First-principles data

NaTaF6 (Fm-3m)
functional: DFT-r2SCAN
remark: doubtful
electron effective mass: 7.28 m_e

tetragonal HfAl2ZnN4 (No. 121)
functional: DFT-r2SCAN
electron effective mass: 0.49 m_e

monoclinic ordered Sn0.5Ge0.5S0.5Se1.5 (No. 6)
functional: r2SCAN+D3(BJ)
remark: doubtful: the gap is so narrow that the bands may be inverted
electron effective mass: 0.32 m_e

monoclinic ordered Cs1.5K0.5AuAs (No. 6)
functional: DFT-HSE06
electron effective mass: 0.36 m_e

Al5P3Sb2 (R3m)
functional: HISS
electron effective mass: 0.33 m_e

orthorhombic ordered Hg0.5Zn0.5S0.5Te0.5 (No. 24)
functional: DFT (LDA)
remark: doubtful: the gap is so narrow that the bands may be inverted
electron effective mass: 0.03 m_e

tetragonal ZnLiPO4 (No. 82)
functional: optB88-vdW+U
electron effective mass: 0.52 m_e

rhombohedral OsThH6 (No. 166)
functional: AK13
remark: doubtful
electron effective mass: 3.51 m_e

triclinic ordered ZnSi0.5Ge0.5P0.5As1.5 (No. 1)
functional: DFT-PBEsol
remark: doubtful
electron effective mass: 0.16 m_e

cubic SnSrF6 (No. 225)
functional: r2SCAN+SOC
electron effective mass: 0.71 m_e

tetragonal Li4NI (No. 129)
functional: rVV10
electron effective mass: 0.25 m_e

orthorhombic ordered In0.6Ga0.2Al0.2P (No. 44)
functional: optB88-vdW
electron effective mass: 0.09 m_e

trigonal Ba3SSe2 (No. 164)
functional: mTASK
electron effective mass: 0.45 m_e

orthorhombic ordered Mg0.4Zn0.6S0.8Se0.2 (No. 44)
functional: PBEsol+U
electron effective mass: 0.19 m_e

tetragonal ordered Mg0.5Cd0.25Zn0.25O (No. 121)
functional: AM05
electron effective mass: 0.23 m_e

trigonal Sn3TiS4Se4 (No. 156)
functional: r2SCAN+D3(BJ)
electron effective mass: 0.71 m_e